DFT results

## YCuBi2 (P4/nmm)
DFT-LDA results
computed electronic band gap: 0.00 eV

## K3OBr (P4/mbm), (100) surface, 10.9 Å film
r²SCAN+D3(BJ)-ATM results
ionization potential (IP): 1.53 eV

## Cs2RuCl5Br (#107), neutral vacant ruthenium site (VRu), simulation box of 36 atoms
DFT (PBEsol) results
density of states N(E) averaged over approximately E<sub>F</sub> ± 0.4 eV: 0.405 states/eV per atom
spin polarisation of the electronic states near the Fermi level: -82.52 %
total spin magnetic moment of the cell: 6 Bohr magnetons
largest local spin magnetic moment μ<sub>spin</sub>: 1.209 Bohr magnetons

## IrPt<sub>8</sub> (I4/mmm)
DFT (PBEsol) results
volume: 14.9 Å3/atom

## In2MnNiO6 (P21/c), (010) surface, 5.3 Å film
SevenNet-0 (machine-learned potential) results
surface energy σ: 0.99 J m-2

## WPd<sub>5</sub>Cu<sub>4</sub>(110) (P4/mmm), film 7.9 angstroms in thickness
r2SCAN meta-GGA results
average nearest-neighbour interatomic distance: 2.575 Å
slab thickness d between the centres of the outermost atoms: 6.055 Å
shortest interatomic distance: 2.547 Å

## ordered Sn<sub>0.4</sub>Ge<sub>0.6</sub> (I4<sub>1</sub>), neutral germanium vacancy (next to 2 Ge and 2 Sn), 30 atoms/cell
r2SCAN meta-GGA results
mean outward displacement of first-shell atoms from the defect site: -0.368 Å
maximum change in position of a host atom: 0.584 Å

## BeCd<sub>2</sub>SeTe<sub>2</sub> (Imm2)
HSEsol results
computed electronic band gap: 1.60 eV

## Pd6Au5In (Immm), (001) surface, 12.5 Å film
r2SCAN meta-GGA results
density of states N(E) averaged over approximately E<sub>F</sub> ± 0.2 eV: 0.379 states/eV per atom

## alpha-ThCl<sub>4</sub>(001), film 12.8 angstroms in thickness
HSE06 hybrid DFT results
computed electronic band gap: 5.52 eV

## LiCaBi(100) (Pnma), film 3.8 angstroms in thickness
rMS-RPBEl results
remark: doubtful: it includes the strain energy of another functional's geometry
surface energy σ: 0.53 J m-2

## In<sub>5</sub>AlN<sub>5</sub>As (P1), neutral indium vacancy (site 3 of 5), 24 atoms/cell
r2SCAN meta-GGA results
remark: doubtful: a missing or small moment may come from starting with too little spin, or none
density of states N(E) averaged over approximately E<sub>F</sub> ± 0.4 eV: 0.321 states/eV per atom

## In<sub>2</sub>Ga<sub>3</sub>AlSb<sub>6</sub> (Pm), neutral aluminum-on-gallium antisite defect (site 3 of 3), 24 atoms/cell
r2SCAN meta-GGA results
computed largest gap near E<sub>F</sub>: 0.346 eV
computed HOMO-LUMO energy gap ΔE<sub>HL</sub>: 0.346 eV

## HgAsP(11-20) (R3m), film 10.2 angstroms in thickness
DFT (PBEsol) results
surface energy σ: 0.47 J m-2

## NbTa<sub>4</sub>Mo<sub>4</sub> (Imm2)
SevenNet-l3i5 (machine-learned potential) results
compression modulus: 216 GPa

## NaTlO2 (P63/mmc), neutral O vacancy, 32-atom cell, from the pure elements
DFT-LDA results
remark: doubtful: it includes the strain energy of another functional's geometry
energy of formation: 2.64 eV